Crystal; Symmetry; Method; Result
Na2AgCeBr6; #5; r2SCAN+U; "mean net atomic charge of Na from Bader analysis 0.88 e; mean net atomic charge of Ag from Bader analysis 0.55 e; mean net atomic charge of Ce from Bader analysis 1.99 e; mean net atomic charge of Br from Bader analysis -0.72 e"
Cs2TlI4; #139; r2SCAN+rVV10; cell volume per atom 50 Å3/atom
C19H12F4I2O2S; #2; r2SCAN+rVV10; cell volume per atom 12 Å3/atom
NiIrAsO6; #163; r2SCAN+U; "plasma energy ħω_p 1.15 eV; rms band velocity at the Fermi level 2.00 ×10⁵ m/s; electrical resistivity times electron MFP 81.2 ×10⁻¹⁶ Ω m²; minimum plasma frequency 0.47 eV; largest principal value of ωp 1.37 eV; ρλ along the most favorable axis 58.6 ×10⁻¹⁶ Ω m²"